Calculated properties

PBE gives FePtNi6 (#123) a N(E) within ~0.4 eV of EF of 1.182 states/eV per atom, a spin polarisation in the vicinity of the Fermi level of -49.47 % and a largest local magnetic moment (spin contribution) of 2.818 Bohr magnetons.
PBEsol+D3 predicts that Si2CGe (#156) has a N(E) within ~0.4 eV of EF of 0.152 states/eV per atom.
MS2 predicts that antimony at the germanium position (next to 3 Ni and 3 Pt) in Pt3Ni4Ge3Si (#156) (Sb doping level: 16.7%) has a N(E) within ~0.4 eV of EF of 0.430 states/eV per atom.
PBE+D3(BJ) gives FeNbSe4 (#187) a N(E) within ~0.4 eV of EF of 0.639 states/eV per atom, a spin polarisation in the vicinity of the Fermi level of -10.72 % and a largest local magnetic moment (spin contribution) of 1.690 Bohr magnetons.
rSCAN predicts that ZrTiSi2 (#26) has a N(E) within ~0.4 eV of EF of 0.346 states/eV per atom.
PBEsol predicts that carbon at the nitrogen position (next to 1 Nb and 3 Ti) in NbTiN2 (#156) (C doping level: 12.5%) has a N(E) within ~0.4 eV of EF of 0.642 states/eV per atom.
PBE gives cadmium at the aluminum position in TiNb4AlC2 (#187) (substitution level 1/4) (remark: doubtful: the cells may differ in a second way, such as a distortion that only some of them made, so their differences needn't come from the stated change) a N(E) within ~0.4 eV of EF of 0.705 states/eV per atom.
LDA predicts that ZrTiN2 (#166) has a N(E) within ~0.4 eV of EF of 0.359 states/eV per atom.
PBEsol gives Y substituting for Th in ThSi (Pnma) (1 in 16) a N(E) within ~0.4 eV of EF of 0.758 states/eV per atom.
PBE predicts that aluminum at the silicon position (site 3 of 5) in W3Mo2Si10 (#12) (Al doping level: 5%) (remark: doubtful) has a N(E) within ~0.4 eV of EF of 0.152 states/eV per atom.
PBEsol predicts that TiWCu2 (#99) has a N(E) within ~0.4 eV of EF of 0.921 states/eV per atom.
r2SCAN gives TaWSi4 (C2/m) a N(E) within ~0.4 eV of EF of 0.232 states/eV per atom.
r2SCAN gives chlorine at the carbon position in Nb5C2N3 (#187) (substitution level 1/8) a N(E) within ~0.4 eV of EF of 0.328 states/eV per atom.
LDA gives hcp Li (#194) a N(E) within ~0.4 eV of EF of 0.470 states/eV per atom.
rev-vdW-DF2 predicts that a neutral Ge vacancy (next to 3 Co and 6 Ti) in Ti3Co3Ge2Si (P3) (27-atom cell) has a N(E) within ~0.4 eV of EF of 0.717 states/eV per atom.
LDA gives cobalt at the nickel position in NiTeSe (#156) (substitution level 1/9) a N(E) within ~0.4 eV of EF of 0.500 states/eV per atom.